First-principles data

crystal	theory	remark	result
R-3 BaSnF6(01-12) on F-43m TiCoSb(110)	r2SCAN+rVV10	-	work of separation (WoS) 1.56 J/m2; minimum distance across the interface d_min 1.92 Å; interfacial dipole 0.25 eV
orthorhombic PbO(100)/orthorhombic Ca2Si(001)	r2SCAN+rVV10	-	work of separation (WoS) 0.50 J/m2; minimum distance across the interface d_min 2.43 Å; interfacial dipole 0.06 eV
mullite-type Bi2Al4O9(100)/cubic Ge(110)	r2SCAN+rVV10	-	work of separation (WoS) 1.18 J/m2; minimum distance across the interface d_min 1.83 Å; interfacial dipole -1.82 eV
rhombohedral ZnTiO3(0001)/trigonal ZrS2(0001)	r2SCAN+rVV10	-	work of separation (WoS) 0.49 J/m2; minimum distance across the interface d_min 2.51 Å; interfacial dipole 0.46 eV
hexagonal ZnO(11-20)/chalcopyrite AgAlTe2(101)	r2SCAN+rVV10	-	work of separation (WoS) 1.05 J/m2; minimum distance across the interface d_min 1.76 Å; interfacial dipole -0.33 eV
P63/mmc BN(0001) on R-3 Te4O9(0001)	r2SCAN+rVV10	-	work of separation (WoS) 0.33 J/m2; minimum distance across the interface d_min 3.04 Å; interfacial dipole -0.16 eV
cubic GaSb(110)/tetragonal CuGaTe2(110)	r2SCAN+rVV10	-	interfacial separation energy per unit area 1.14 J/m2; closest atomic contact across the interface 2.51 Å; interfacial dipole -0.05 eV
P6222 NbSi2(10-11) on Pna21 BeSiN2(010)	r2SCAN+rVV10	this method failed a lab check: work of separation	work of separation (WoS) 2.16 J/m2
Pm-3m LaZn(110) on P4mm PbTiO3(100)	r2SCAN+rVV10	this method failed a lab check: work of separation	work of separation (WoS) 2.38 J/m2
Au(111)–anti-CdI2-type Nb2C(01−11) interface	r2SCAN+rVV10	-	interfacial cleavage energy 2.98 J/m2; min(W_sep, 2γ_metal) 2.45 J/m2; θc 0 °; film–substrate separation 2.17 Å
tetragonal CuInS2(101)/rhombohedral MoS2(0001)	r2SCAN+rVV10	-	work of separation (WoS) 0.26 J/m2; minimum distance across the interface d_min 2.29 Å; interfacial dipole 0.20 eV
Fm-3m ErSb(100) on Fd-3m LuRh2(110)	r2SCAN+rVV10	-	work of separation (WoS) 2.52 J/m2; minimum distance across the interface d_min 2.48 Å; contact potential difference Φ(ErSb) − Φ(LuRh2) -0.27 eV